Calculated properties

Formula	Symmetry	Method	Remark	Top optical phonon [cm⁻¹]
SrAu2Ge2	P4/nmm, tetragonal	PET-OMat-S (machine-learned potential)	without LO-TO splitting	188
Na4InBr5	I4/m, tetragonal	SevenNet-l3i5 (machine-learned potential)	without LO-TO splitting	160
CoNiCu6	R3m, rhombohedral	EAM (force field)	without LO-TO splitting	297
HfZr2Cu	P4/mmm, tetragonal	GGA-PBEsol	without LO-TO splitting	181
CrCo5	C2/m, monoclinic	MEAM (force field)	without LO-TO splitting	248
Mg2Al2S3Te2	P-3m1, trigonal	rVV10	without LO-TO splitting	538
Ti4VFe5	P4/mmm, tetragonal	GGA-PBEsol	without LO-TO splitting	375
Ti4Co3	P6_3/m, hexagonal	SevenNet-0 (machine-learned potential)	without LO-TO splitting	265
PtNi2Si4	R-3m, rhombohedral	PET-OMat-S (machine-learned potential)	without LO-TO splitting	365
Ba2NiZn	R3m	WC	without LO-TO splitting	195
CrRh2	P-62m, hexagonal	GGA-PBEsol	without LO-TO splitting	311
LaRuIrGa2	I-4m2, tetragonal	MACE-MPA-0 (machine-learned potential)	without LO-TO splitting	225
Ba4TeI4	C2/m, monoclinic	MACE-MPA-0 (machine-learned potential)	without LO-TO splitting	112
Ca2MgSbBi	Cmc2_1, orthorhombic	GGA-PBEsol	without LO-TO splitting	257
Ni2Zr3Ge4	C2/m, monoclinic	PET-OMat-S (machine-learned potential)	without LO-TO splitting	296
MgSeO4	I-4, tetragonal	r²SCAN	without LO-TO splitting	915